Calculated properties

r2SCAN gives Eu3(BO3)2 [C2/c, No. 15] (at T = 600 K) a phonon thermal conductivity (κ_ph) of 1.5 W/m-K, a κ_lat without phonon-isotope scattering of 1.5 W/m-K, a lattice thermal conductivity at a crystallite size of 100 nm of 1.3 W/m-K, a thermal diffusivity α (lattice only) of 0.55 mm²/s, a ρc_v of 2.70 MJ/(m³ K) and an anharmonic phonon linewidth as a percentage of phonon frequency (weighted by heat capacity) of 5.1.
r2SCAN predicts that NaTbP2S6 [P-1, No. 2] (at T = 300 K) has a κ_ph ∥ a of 0.76 W/m-K, a phonon thermal conductivity along b of 0.83 W/m-K and a κ_L along c of 0.89 W/m-K.
r2SCAN predicts that Na2Fe2OSe2 [I4/mmm, No. 139] (at T = 300 K) has a phonon thermal conductivity (κ_ph) of 3.2 W/m-K, a κ_lat without phonon-isotope scattering of 3.2 W/m-K, a lattice thermal conductivity at a crystallite size of 100 nm of 2.5 W/m-K, a thermal diffusivity α (lattice only) of 1.4 mm²/s, a ρc_v of 2.21 MJ/(m³ K) and an anharmonic phonon linewidth as a percentage of phonon frequency (weighted by heat capacity) of 2.5.
r2SCAN predicts that Ba5Y8Zn4O21 [I4/m] (at 600 K) has a κ_ph ∥ a of 1.9 W/m-K, a phonon thermal conductivity along b of 1.9 W/m-K and a κ_L along c of 2.2 W/m-K.